Computed values

At the r2SCAN + a Boltzmann size-effect model level, 4H hexagonal metallic silver (orientation-averaged, single crystal, diffuse surface scattering (p = 0)) (remark: not checked against measurements) shows a square-wire resistivity at 295 K (5 nm wide) of 18.5 μΩ cm, a square-wire resistivity at 295 K (10 nm wide) of 10.3 μΩ cm, a square-wire resistivity at 295 K (20 nm wide) of 6.10 μΩ cm and a square-wire resistivity at 295 K (50 nm wide) of 3.54 μΩ cm.
According to r2SCAN + T-matrix and Boltzmann transport, the point defect Ti_{Si} in beta-trisilicon tetranitride (charge state 0, orientational average) (remark: this method missed its lab check; this method makes the pure crystal's conductivity far too high; a defect's relative effect may be much too large) has a threshold defect concentration (lowering the lattice thermal conductivity at 300 K by 10%) of 7.5e+18 cm⁻³ and a threshold defect concentration (lowering the lattice thermal conductivity at 300 K by 50%) of 1.1e+20 cm⁻³.
At the DD-RSH-CAM level, Er on Zn's site in ZnInGaO4 [R3m] shows a distance from the Er atom to its nearest neighbour, O (charge +1) of 2.12 Å and a displacement of the Er atom from the lattice site (charge +1) of 0.01 Å.
According to r2SCAN+rVV10, monoclinic (P21/c) Hf0.5Zr0.5O2 with La on 6.25% of the cation sites and compensating vacancies on 1.56% of the O sites (clamped to the polar phase's (001) plane at -3% biaxial strain, in its own lowest orientation, one quasi-random Hf15Zr15La2O63 cell) has a density of 8.208 g/cm³ and an effective polar phonon frequency of 356 cm-1.
At the r²SCAN level, a Ga atom (bonded to 4 O at 1.84 to 1.87 Å) in a-In-Ga-O (cation ratio In:Ga = 1:5) (pristine, quenched model 2) (remark: such values missed their lab check; a learned potential made the glass) shows a quadrupole coupling C_Q of ⁷¹Ga of -6.0 MHz and a field-gradient asymmetry η of 0.41.
At the PBEsol ΔSCF on r2SCAN+rVV10 geometries level, a C atom (bonded to 3 H and Al) of intact adsorbed AlMe2(OiPr) on clean Mo(110) (at a coverage of 0.89/nm²) (remark: its lab check passed, but had no case like this; at best metastable, as a reacted form is lower) shows a core-level C 1s binding energy (from the Fermi level, calibrated to one measured line) of 283.54 eV.
At the HSE06 level, the point defect Sn_{Si} in disilicon dinitride oxide [#36] (lowest-energy configuration for each charge state) (remark: a doubtful state; not checked against measurements) shows a relaxation volume (charge -2, Fermi level at the valence band top) of 17.1 Å³, a relaxation volume (charge -2, Fermi level at the conduction band bottom) of -1.4 Å³, a slope of the formation energy with tensile biaxial strain in the (001) plane (charge -2, Fermi level at the valence band top) of -232 meV/% and a slope of the formation energy with tensile strain under uniaxial stress along [100] (charge -2, Fermi level at the valence band top) of -110 meV/%.
At the PBE0-D3(BJ)//ωB97X-D3(BJ) level, the gas-phase dissociative ionization e⁻ + SiF2(OMe) → SiF2⁺ + OCH3 + 2 e⁻ (remark: not checked against measurements) shows a thermochemical threshold energy at 0 K of 13.44 eV.
At the RPBE on r2SCAN geometries level, migration of the Ru interstitial in Nb₄N₃ [#139] (remark: not checked against measurements) shows a migration barrier (in all three dimensions) of 3.04 eV and a solution energy at the highest saddle (against bulk Ru) of 8.12 eV.
At the r2SCAN + Boltzmann transport with a constant relaxation time level, Zr₅Sn₃P [#193] (geometry optimized at the r²SCAN level) (remark: this method missed its lab check on Hall coefficients for a constant mean free path; a component's sign depends on the scattering that is assumed) shows an ordinary weak-field Hall coefficient at 295 K (negative if electron-like) (field along a) of 6.05 ×10⁻¹⁰ m³/C, an ordinary weak-field Hall coefficient at 295 K (negative if electron-like) (field along c) of -1.97 ×10⁻¹⁰ m³/C and an ordinary weak-field Hall coefficient at 295 K (negative if electron-like) (averaged over directions) of 3.38 ×10⁻¹⁰ m³/C.
At the transition-state theory on ωB97M-V//r2SCAN+rVV10 level, the reaction O-GaMe2* + N2O → O-GaMe(OMe)* + N2 (oxidant's insertion; following O-H* + GaMe3 → O-GaMe2* + CH4; the grafted Ga is bonded to one O and one OH of the surface) on hydroxylated β-Ga2O3(010), with 5.8 terminal OH and 5.8 bridging OH per nm² (1.37 nm² cell) (remark: not checked against measurements) shows a log10 of the rate of crossing the barrier in s⁻¹ (from the gas at 1 Torr, per free site, 100 °C) of -23.7, a log10 of the rate of crossing the barrier in s⁻¹ (from the gas at 1 Torr, per free site, 200 °C) of -18.0, a log10 of the rate of crossing the barrier in s⁻¹ (from the gas at 1 Torr, per free site, 300 °C) of -14.3, a log10 of the rate of crossing the barrier in s⁻¹ (from the gas at 1 Torr, per free site, 400 °C) of -11.6, a log10 of the rate constant of crossing the barrier in s⁻¹ (from the adsorbed state, 100 °C) of -18.6 and a log10 of the rate constant of crossing the barrier in s⁻¹ (from the adsorbed state, 200 °C) of -11.9.
At the binary-encounter-Bethe (BEB) theory on Hartree-Fock orbitals with an ωB97M-V threshold level, gaseous BF(NH2)2 (name: diaminofluoroborane) (remark: not checked against measurements) shows an electron-impact ionization rate coefficient (Maxwellian electrons, kT = 2 eV) of 1.4e-16 m³/s, an electron-impact ionization rate coefficient (Maxwellian electrons, kT = 3 eV) of 1.1e-15 m³/s, an electron-impact ionization rate coefficient (Maxwellian electrons, kT = 5 eV) of 7.3e-15 m³/s and an electron-impact ionization rate coefficient (Maxwellian electrons, kT = 10 eV) of 4.2e-14 m³/s.
According to PBE0-D3(BJ), gaseous BBr3(py) (py: pyridine) has a dipole moment of 8.55 D, a HOMO energy of -7.12 eV, a calculated HOMO-LUMO gap of 4.38 eV, a zero-point energy of 258.7 kJ/mol, a standard entropy at 298 K of 436 J/(mol K) and a harmonic wavenumber of the strongest infrared band of 674 cm-1.
At the r²SCAN level, the point defect Te_{Ge} in germanium (defect charge +2, lattice constants taken from experiment) (remark: such values missed their lab check; one k-point can split like atoms by about 0.3 eV) shows an initial-state Ge 2p binding-energy shift from the perfect crystal (mean over 4 atoms 2.7 Å from the defect's centre) of 0.99 eV and an initial-state Ge 2p binding-energy shift from the perfect crystal (mean over 12 atoms 4.1 Å from the defect's centre) of 0.46 eV.
At the LDA level, wurtzite AlN with Sc on 25% of the cation sites ((0001) film at -1% biaxial strain, one quasi-random Al36Sc12N48 cell) (remark: the same calculation in r2SCAN+rVV10 missed its lab check) shows an optical permittivity perpendicular to c of 5.13 and an optical permittivity along c of 5.38.
At the scalar-relativistic r2SCAN level, the F–Zr pair (neutral atoms, isolated) (sign convention: + for a positive Zr end, state: lowest found) shows a dipole moment (1 Å apart) of -3.07 D, a dipole moment (1.1 Å apart) of -2.49 D, a dipole moment (1.2 Å apart) of -1.70 D, a dipole moment (1.3 Å apart) of -2.02 D, a dipole moment (1.4 Å apart) of -1.37 D and a dipole moment (1.5 Å apart) of 0.67 D.
According to HSE06 on r2SCAN+rVV10 geometries, a substrate-free ZrO₂ film with a thickness of 8 cation layers, cut parallel to the (110) plane of the polar Pca21 crystal (clean slab with relaxed in-plane lattice vectors, areas from the initial (as-cut) cell, polar axis along [001]) (remark: this method missed its lab check; the k-mesh can miss a band edge) has an ionisation energy (from the bulk band edge, mean of both faces) of 6.85 eV.
At the HSE06 on r2SCAN geometries level, an H atom (nearest O at 0.972 and 2.65 Å; its O has Zn at 2.05 Å (which has 4 O), In at 2.30 Å (5 O), In at 2.33 Å (5 O)) at an O vacancy holding two H (charge +1; as one H on metal and a hydroxyl; the missing O was bonded to 2 In and 1 Ga; nearest metals Ga at 1.9 Å, In at 2.4 Å, In at 2.5 Å, Zn at 3.2 Å and Zn at 3.7 Å) in amorphous In-Ga-Zn oxide (In:Ga:Zn = 5:1:6) (remark: a learned potential made the glass; this form is never the stable one in HSE06) shows a net s spin on the atom (in its PAW sphere) of -0.003 electrons.
At the RPA+rSE@PBEsol//r2SCAN+rVV10 level, MeNH2 adsorbed on Si(111), with one H on each top Si atom (molecularly adsorbed at 0.87 per nm²) (remark: not checked against measurements) shows an adsorption energy (negative if bound) of -0.23 eV.
At the HSE06 ΔSCF on r2SCAN+rVV10 geometries level, a C atom (in C2H5; bonded to 2 H and C, and to Si of the surface) of reacted AlEt3 (split into C4H10Al (on Ge) and C2H5 (on Si)) on (100)-oriented Si₀.₅Ge₀.₅ with a bare surface (tilted dimers, p(2×2) superstructure) (at a coverage of 0.82/nm²) (remark: its lab check passed, but had no case like this; one random arrangement of the alloy; other products may be lower) shows a core-level C 1s binding energy (from the vacuum level of the adsorbate-free surface, calibrated to one measured line) of 288.81 eV.
At the r2SCAN on r2SCAN+rVV10 geometries level, a surface O atom (bonded to H and Hf, and to C of the adsorbate; 0.3 Å above the adsorbate-free surface's top heavy atom) beside intact adsorbed acetone on hydroxylated monoclinic HfO2(-111), with 2.3 terminal OH and 2.3 bridging OH per nm² (coverage 0.76 per nm²) (remark: a bond of the surface opens) shows a Bader charge of O (ground state) of -1.22 e and a Bader charge of O (with the core hole, counting its charge) of -0.81 e.
At the r²SCAN level, a Zn atom (bonded to 4 O at 1.96 to 2.17 Å) in a-Ga-Zn-O (cation ratio Ga:Zn = 1:5) (pristine, quenched model 1) (remark: such values missed their lab check; a learned potential made the glass; the sign means little, as η is near 1) shows a quadrupole coupling C_Q of ⁶⁷Zn of -14.7 MHz and a field-gradient asymmetry η of 0.98.
According to r2SCAN+rVV10, a C atom (in a molecule with no bond to the surface; bonded to 3 H and O) of intact adsorbed MeOH on α-cristobalite SiO₂(101) surface with 4.9 single silanol groups per nm² (at a coverage of 0.61/nm²) has a bond length C-H of 1.09 Å, a bond length C-O of 1.43 Å and a height above the adsorbate-free surface's top heavy atom of 2.4 Å.
At the LDA level, Ce-doped polar orthorhombic ZrO₂ (Pca2₁) with Ce on 6.25% of cation sites ((111) film, +2% biaxial strain, Zr₃₀Ce₂O₆₄ SQS cell, single domain, axis 1 = long axis, axis 3 ∥ P (fluorite reference)) (remark: not checked against measurements) shows an elastic constant C44 of 77 GPa, an elastic constant C55 of 70 GPa and an elastic constant C66 of 106 GPa.